DFT results

According to rev-vdW-DF2, 1,3-cyclohexadiene adsorbed on Ru(10-15) (1.35 nm² cell, chd: 1,3-cyclohexadiene) (remark: not checked against measurements; a forced packing, past saturation) has an average binding energy per adsorbate at 3.7 per nm², with negative meaning bound of -1.77 eV.
At the rev-vdW-DF2 level, the molybdenum (111) surface with adsorbed CO (in-plane cell area 1.2 nm²) shows an average binding energy per adsorbate at 0.8 per nm², with negative meaning bound of -2.03 eV, an average binding energy per adsorbate at 3.3 per nm², with negative meaning bound of -2.18 eV, an average binding energy per adsorbate at 5.8 per nm², with negative meaning bound of -2.18 eV, an average binding energy per adsorbate at 7.5 per nm², with negative meaning bound of -2.09 eV, an average binding energy per adsorbate at 9.2 per nm², with negative meaning bound of -1.97 eV and an average binding energy per adsorbate at 11.6 per nm², with negative meaning bound of -1.76 eV.
According to rev-vdW-DF2, atomic Zn adlayer on W(110) (in-plane cell area 1.14 nm²) (remark: not checked against measurements) has an average binding energy per adsorbate at 0.9 per nm², with negative meaning bound of -1.50 eV, an average binding energy per adsorbate at 14.1 per nm², with negative meaning bound of -1.88 eV, an average binding energy per adsorbate at 17.6 per nm², with negative meaning bound of -1.64 eV and an average binding energy per adsorbate at 18.4 per nm², with negative meaning bound of -1.60 eV.
At the optB88-vdW//rev-vdW-DF2 level, the Si/Ti-terminated (131) surface of C54-type TiSi$_2$ with an adsorbed NH$_3$ layer (lattice constants a < b < c) (in-plane cell area 1.11 nm²) (remark: not checked against measurements) shows an average binding energy per adsorbate at 0.9 per nm², with negative meaning bound of -1.47 eV, an average binding energy per adsorbate at 3.6 per nm², with negative meaning bound of -1.12 eV, an average binding energy per adsorbate at 5.4 per nm², with negative meaning bound of -0.87 eV and an average binding energy per adsorbate at 6.3 per nm², with negative meaning bound of -0.78 eV.
At the optB88-vdW//rev-vdW-DF2 level, the copper (111) surface with adsorbed NH$_3$ (in-plane cell area 0.9 nm²) shows an average binding energy per adsorbate at 1.1 per nm², with negative meaning bound of -0.68 eV, an average binding energy per adsorbate at 2.2 per nm², with negative meaning bound of -0.60 eV, an average binding energy per adsorbate at 3.3 per nm², with negative meaning bound of -0.52 eV, an average binding energy per adsorbate at 4.4 per nm², with negative meaning bound of -0.48 eV and an average binding energy per adsorbate at 6.7 per nm², with negative meaning bound of -0.32 eV.
According to r²SCAN+rVV10//rev-vdW-DF2, atomic Zn adlayer on Co(0001) (in-plane cell area 0.85 nm²) (remark: not checked against measurements; lies above a mixture of thinner and denser layers in rev-vdW-DF2) has an average binding energy per adsorbate at 4.7 per nm², with negative meaning bound of -1.87 eV and an average binding energy per adsorbate at 7.1 per nm², with negative meaning bound of -1.91 eV.
According to optB88-vdW//rev-vdW-DF2, adsorbed PF$_3$ on Si-terminated IrSi(011), with lattice axes ordered b < a < c (in-plane cell area 1.57 nm²) (remark: not checked against measurements) has an average binding energy per adsorbate at 4.4 per nm², with negative meaning bound of -1.15 eV and an average binding energy per adsorbate at 5.1 per nm², with negative meaning bound of -1.11 eV.
According to rev-vdW-DF2, an adlayer of NO on Si-terminated tetragonal WSi2(112) (1.24 nm² cell) (remark: not checked against measurements; the surface itself rearranges; lies above a mixture of thinner and denser layers in rev-vdW-DF2) has an average binding energy per adsorbate at 8.0 per nm², with negative meaning bound of -2.39 eV.
At the RPBE//rev-vdW-DF2 level, Al-terminated γ-TiAl(110) bearing a CO adlayer (in-plane cell area 1.37 nm²) (remark: not checked against measurements) shows an average binding energy per adsorbate at 10.2 per nm², with negative meaning bound of -0.62 eV, an average binding energy per adsorbate at 13.1 per nm², with negative meaning bound of -0.44 eV, an average binding energy per adsorbate at 16.1 per nm², with negative meaning bound of -0.26 eV and an average binding energy per adsorbate at 17.5 per nm², with negative meaning bound of -0.19 eV.
At the optB88-vdW//rev-vdW-DF2 level, an adlayer of chd on Al-terminated RuAl(100) (1.07 nm² cell, chd: 1,3-cyclohexadiene) (remark: not checked against measurements; at best metastable in rev-vdW-DF2; a forced packing, past saturation) shows an average binding energy per adsorbate at 4.7 per nm², with negative meaning bound of -0.09 eV.
At the rev-vdW-DF2 level, an adlayer of CO on Sc/Si-terminated ScSi(010) (axes c < a < b) (1.16 nm² cell) (remark: not checked against measurements; the surface itself rearranges) shows an average binding energy per adsorbate at 10.3 per nm², with negative meaning bound of -1.09 eV.
According to r²SCAN+rVV10//rev-vdW-DF2, NO overlayer on CoSi(100) with both Co and Si exposed (in-plane cell area 1.17 nm²) (remark: not checked against measurements; lies above a mixture of thinner and denser layers in rev-vdW-DF2; the slab's lower magnetic state isn't used) has an average binding energy per adsorbate at 11.9 per nm², with negative meaning bound of -1.50 eV.
At the optB88-vdW//rev-vdW-DF2 level, CH$_3$ overlayer on RhAl(110) with both Al and Rh exposed (in-plane cell area 1.01 nm²) (remark: not checked against measurements; the surface itself rearranges; a forced packing, past saturation; may be far too high, as forms that rebuild the surface were set aside) shows an average binding energy per adsorbate at 12.9 per nm², with negative meaning bound of -0.95 eV.
According to RPBE//rev-vdW-DF2, an adlayer of NO on Al/Co-terminated CoAl(110) (0.91 nm² cell) (remark: not checked against measurements) has an average binding energy per adsorbate at 1.1 per nm², with negative meaning bound of -2.07 eV, an average binding energy per adsorbate at 4.4 per nm², with negative meaning bound of -2.12 eV, an average binding energy per adsorbate at 6.6 per nm², with negative meaning bound of -1.76 eV, an average binding energy per adsorbate at 8.8 per nm², with negative meaning bound of -1.72 eV, an average binding energy per adsorbate at 9.9 per nm², with negative meaning bound of -1.55 eV and an average binding energy per adsorbate at 13.2 per nm², with negative meaning bound of -1.30 eV.
At the RPBE//rev-vdW-DF2 level, an adlayer of C6H6 on Si-terminated TiSi(210) (axes b < c < a) (1.95 nm² cell) (remark: not checked against measurements) shows an average binding energy per adsorbate at 0.5 per nm², with negative meaning bound of 0.20 eV, an average binding energy per adsorbate at 1.0 per nm², with negative meaning bound of 0.22 eV, an average binding energy per adsorbate at 1.5 per nm², with negative meaning bound of 0.23 eV, an average binding energy per adsorbate at 2.1 per nm², with negative meaning bound of 0.24 eV, an average binding energy per adsorbate at 2.6 per nm², with negative meaning bound of 0.32 eV and an average binding energy per adsorbate at 3.1 per nm², with negative meaning bound of 0.34 eV.
According to r²SCAN+rVV10//rev-vdW-DF2, an adlayer of vtms on Al-terminated θ-CuAl2(001) (1.46 nm² cell, vtms: vinyltrimethylsilane, SiC5H12) (remark: not checked against measurements; the surface itself rearranges; a forced packing, past saturation) has an average binding energy per adsorbate at 3.4 per nm², with negative meaning bound of -1.19 eV, an average binding energy per adsorbate at 4.1 per nm², with negative meaning bound of -0.64 eV and an average binding energy per adsorbate at 5.5 per nm², with negative meaning bound of 1.77 eV.